Calculated properties

Compound & Case & Method & Remark & Result \\
\hline
gas-phase ligand exchange Rh(Me-amd)(CO)2 + Al(CH3)3 → Rh(CH3)(CO)2 + Al(Me-amd)(CH3)2 & Me-amd: N,N'-dimethylacetamidinate & ωB97M-V//ωB97X-D3(BJ) & not checked against measurements; one step's saddle wasn't found in DFT & H(TS) − ΣH(isolated starting reactants) at 298 K for step 1 of 2 on the singlet path -58.3 kJ mol⁻¹ \\
insertion B(CH3)3(g) + GeH2(g) → CH3B(CH3)GeH2CH3(g) & - & r2SCAN-D4//ωB97X-D3(BJ) & the same calculation in ωB97M-V missed its lab check on activation energies & H(TS) − ΣH(isolated starting reactants) at 298 K for step 2 of 2 on the singlet path -73.5 kJ mol⁻¹ \\
gas-phase ligand exchange PtH2(MeCp)(CH3) + AlH3 → PtH3(MeCp) + AlH2(CH3) & - & PW6B95-D3(BJ)//ωB97X-D3(BJ) & not checked against measurements; a run didn't converge; part of the path wasn't followed, so the barrier may be higher & H(TS) − ΣH(isolated starting reactants) at 298 K for step 2 of 2 on the singlet path -29.0 kJ mol⁻¹ \\
the gas-phase ligand exchange NiCl2 + SiH2Cl2 → NiHCl + SiHCl3 & - & PW6B95-D3(BJ)//ωB97X-D3(BJ) & not checked against measurements & H(TS) − H(separated reactants) at 298 K for triplet step 2 of 2 31.3 kJ mol⁻¹ \\
gas-phase ligand exchange Co(acac)2 + AlH(CH3)2 → CoH(acac) + Al(acac)(CH3)2 & acac: acetylacetonate & r2SCAN-D4//ωB97X-D3(BJ) & not checked against measurements & ΔH≠ at T = 298 K, quartet spin surface, step 2 of 2, relative to separated reactants -107.5 kJ mol⁻¹ \\
gas-phase formation of Hf(CH3)I3 and In(CH3)2I from HfI4 and In(CH3)3 via ligand exchange & - & PBE0-D3(BJ)//ωB97X-D3(BJ) & not checked against measurements & H(TS) − ΣH(isolated starting reactants) at 298 K for step 1 of 2 on the singlet path -19.8 kJ mol⁻¹ \\
the gas-phase protolysis MoO(NH2)2Cl2 + NH3 → MoO(NH2)3Cl + HCl & - & CCSD(T)//ωB97X-D3(BJ) & the same calculation in ωB97M-V missed its lab check on activation energies; a lower saddle may exist; its basis overbinds saddles with such heavy atoms, so the barrier is probably too low & H(TS) − ΣH(isolated starting reactants) at 298 K for step 2 of 2 on the singlet path 43.8 kJ mol⁻¹ \\
gas-phase formation of Hf(C2H5)2Cl2 and Zn(C2H5)Cl from Hf(C2H5)Cl3 and Zn(C2H5)2 via ligand exchange & - & PBE0-D3(BJ)//ωB97X-D3(BJ) & not checked against measurements; the saddle lies below the separated products; a lower saddle may exist; part of the path wasn't followed, so the barrier may be higher & enthalpy change from the separated reactants to the singlet activated complex at 298 K -3.2 kJ mol⁻¹ \\
the gas-phase ligand exchange Pt(CH3)3Cp + AlCl3 → Pt(CH3)3Cl + AlCpCl2 & - & ωB97M-V//ωB97X-D3(BJ) & not checked against measurements & H(TS) − ΣH(isolated starting reactants) at 298 K for step 1 of 2 on the singlet path -14.4 kJ mol⁻¹ \\